DFT results

A top Al atom (originally bonded to 3 O) carrying 3 Cl and 1 PMe3 (the surface has 3 H on its O atoms) on amorphous Al2O3 with an unpassivated surface (simulation cell with a 1.11 nm² cross-section parallel to the surface) was studied in r²SCAN+rVV10 (remark: a state may be metastable; one patch of a glass that a learned potential made), where its Al Bader charge equals 2.47 e, its total ligand charge by Bader partitioning equals -2.45 e, its displacement of the Al atom toward the vacuum equals 1.80 Å, its bond length from the Al atom to its nearest bonded surface atom equals 1.79 Å and its number of surface atoms still bonded to the Al atom equals 1.